Simulation summary

With r2SCAN+rVV10, we obtain for Hf2ZrSnS8 (C2/m, #12) (remark: doubtful: the gap is so narrow that the bands may be inverted) a harmonic mean of the directional hole effective masses of 0.805 m0.
With rVV10, we obtain for NbIO4F2 (P1, #1) a harmonic mean of the directional hole effective masses of 1.443 m0, a polycrystalline shear modulus in the Voigt-Reuss-Hill approximation of 25.41 GPa, a Young's modulus E in the Hill approximation of 58.39 GPa, a highest zone-center phonon frequency of the computed cell of 870.1 cm^-1, a ν (Hill average) of 0.149 and a polycrystalline longitudinal sound velocity of 3.715 km s⁻¹.
Calculations on RbNaTe (P4/nmm) with TASK (remark: doubtful) yield a harmonic mean of the directional hole effective masses of 1.303 m0.
With DFT (r2SCAN), we obtain for YPbO2Cl (I4mm, #107) (remark: doubtful) a harmonic mean of the directional hole effective masses of 1.384 m0.
With rVV10, we obtain for VNO2F6 (Cmmm, #65) (remark: doubtful) a harmonic mean of the directional hole effective masses of 5.614 m0.
With DFT (r2SCAN), we obtain for Ca6TiO8 (Fm-3m, #225) a harmonic mean of the directional hole effective masses of 1.283 m0.
With DFT (r2SCAN), we obtain for HgZn2SeTe2 (Imm2, #44) a harmonic mean of the directional hole effective masses of 0.151 m0.
Calculations on K2RbYI6 (R3, #146) with DFT (PBEsol) (remark: doubtful) yield a harmonic mean of the directional hole effective masses of 1.020 m0.